Computed values

Crystal	Symmetry	Case	Theory	Result
Sn2CGe	R3m, No. 160	-	PET-OMat-S (machine-learned potential)	frequency of the lowest Γ-point optical mode (negative values denote imaginary frequencies) 66.52 cm^-1
Ge2N2O	Cmc21, No. 36	(010) facet, film thickness 5.8 Å	PBE+D3	CBM depth below vacuum 4.74 eV
LaCuSbO	P4/nmm, No. 129	(100) facet, film thickness 8.2 Å	DFT (PBE)	average nearest-neighbor distance 2.407 Å; extent of the slab's atomic coordinates along the surface normal 6.058 Å; minimum distance between any two atoms 2.274 Å
titanium monosilicide	Cmmm, No. 65	(010) facet, film thickness 8.4 Å	r2SCAN meta-GGA	density of electronic states g(E) within roughly 0.2 eV on either side of the Fermi level 0.734 states/eV per atom